Simulation summary

With PBE, we obtain for ordered Hf$_{0.5}$Zr$_{0.5}$O$_{2}$ (Pc) an E$_{mix}$ (ref. HfO$_{2}$ and ZrO$_{2}$, both Pca21) of 0.354 meV per atom.